| Crystal | Space group | Functional | Calculated least direct gap by G0W0 with spin-orbit coupling [eV] | Calculated excess of the least direct gap over the band gap by G0W0 with spin-orbit coupling [eV] |
|---|---|---|---|---|
| rhombohedral GeSe | - | G0W0@r2SCAN (with r2SCAN's spin-orbit coupling added) | 0.82 | 0.23 |
| CdGa2Al2SiSb6 | I-42d | G0W0@r2SCAN (with r2SCAN's spin-orbit coupling added) | 1.04 | 0.00 |